DFT results

DFT-r2SCAN predicts that BaCaSn (space group P4/nmm) has an energy spacing of the two uppermost valence bands of 0.00 eV. r2SCAN+rVV10 gives C$_{14}$H$_{14}$ClNO$_5$ (space group P2$_1$) an energy spacing of the two uppermost valence bands of 0.53 eV. DFT-r2SCAN predicts that Bi3In5O12 (space group Ia-3d) has an energy spacing of the two uppermost valence bands of 0.00 eV. DFT-r2SCAN gives CuAuIn$_2$S$_4$ (space group Fmm2) an energy spacing of the two uppermost valence bands of 0.07 eV. DFT-r2SCAN predicts that Li$_2$LaIO$_6$ (space group R-3) has an energy spacing of the two uppermost valence bands of 0.00 eV. r2SCAN+rVV10 gives Hg3Ta2(SO4)F10 (space group Fdd2) an energy spacing of the two uppermost valence bands of 0.01 eV. DFT-r2SCAN gives LiMgF3 (space group R3c) an energy spacing of the two uppermost valence bands of 0.00 eV. DFT-r2SCAN gives Cs$_2$MnGaH$_6$ (space group P-3m1) an energy spacing of the two uppermost valence bands of 0.00 eV.